Formula & Space group & Case & Functional & Remark & Result \\
\hline
ordered Hf0.5Zr0.5O2 & #2 & Ar_{i}, alloy with an ordered atomic arrangement & r²SCAN with HSE06 band edges & the carriers may be the host's own; a lower state may be missing; the host's gap may be too narrow; the carriers probably lie mostly on the host's atoms & transition level ε(0/+2) measured from the VBM 1.58 eV; transition level ε(0/+2) measured down from the CBM 3.80 eV \\
α-gallium(III) oxide & - & Ba_{Ga} & DD-RSH-CAM & the host's gap may be too wide; this method missed its lab check & transition level ε(-1/0) measured from the VBM 2.25 eV; transition level ε(-1/0) measured down from the CBM 3.64 eV \\